Calculated properties

monoclinic MoSeTe (Cm), two-dimensional crystal, 2 layers | vdW-DF (remark: doubtful) | E_vac − E_CBM: 3.8 eV
orthorhombic BaTa₂O₆ (Pbam) | SevenNet-l3i5+D3(BJ) (machine-learned potential) (remark: without LO-TO splitting) | ω_max(Γ): 810 1/cm